Simulation summary

monoclinic GeMgO₈P₂ (C2/m, monoclinic) was studied in HSE06, where its calculated band gap equals 5.52 eV. BaGa4O7 (C2/c) was studied in r2SCAN, where its lattice thermal conductivity in its best direction at 300 K by the Boltzmann equation in r2SCAN equals 6.18 W/(m K). Within r2SCAN, orthorhombic HfN₄Y₃ (Cmmm, orthorhombic) is found to have a bulk modulus of 196 GPa. Within r2SCAN, hexagonal Co₃Ga (P6₃/mmc, hexagonal) is found to have a formation energy of -0.01 eV/atom. rhombohedral O₆ScY₃ (R3̄, rhombohedral) was studied in r2SCAN+rVV10, where its density equals 4.84 g/cm³, its energy above competing phases equals -5 meV/atom and its cohesive energy equals 7.36 eV/atom. Within Boltzmann equation in r2SCAN, triclinic AuF₅Mg (P1̄, triclinic) is found to have a share of the lattice thermal conductivity that is tunnelling between modes at 300 K by the Boltzmann equation in r2SCAN of 7.65 %, a ratio of the best direction's lattice thermal conductivity to the worst's at 300 K by the Boltzmann equation in r2SCAN of 2.24, a lattice thermal conductivity in its worst direction at 300 K by the Boltzmann equation in r2SCAN of 2.62 W/(m K), a mean width of the phonons, as a share of their frequency, at 300 K by the Boltzmann equation in r2SCAN of 3.67 % and a mean lattice thermal conductivity in r2SCAN at 300 K of 4.32 W/(m K). Within r2SCAN+U, monoclinic Ni₄O₅Zn (C2/m, monoclinic) is found to have a formation energy of -1.30 eV/atom. Within r2SCAN, orthorhombic B₃Ba₅CNO₉ (C222₁, orthorhombic) is found to have a density of 4.77 g/cm³, an energy above competing phases of 20 meV/atom and a cohesive energy of 6.22 eV/atom. A (011̄2)-oriented surface of rhombohedral F₆PdSn (R3̄, rhombohedral) was studied in r2SCAN, where its ionization potential equals 8.71 eV. Within r2SCAN, Sc3CO2 (C2/c) is found to have a formation energy of -2.56 eV/atom. Within r2SCAN, RbPO3 (P21/c) is found to have a bulk modulus of 29 GPa, a shear modulus of 15 GPa and a Young's modulus of 38 GPa. orthorhombic BaCu₃Ni₂ (Cmcm, orthorhombic) was studied in r2SCAN, from the Fermi surface, where its mean plasma frequency equals 2.76 eV.